Calculated properties

| compound | space group | method | ρ [g/cm^3] | E_compound − E_competing phases [meV/atom] |
|---|---|---|---|---|
| NaMn4FeW2O12 | P1 | r2SCAN+U | 6.24 | 38 |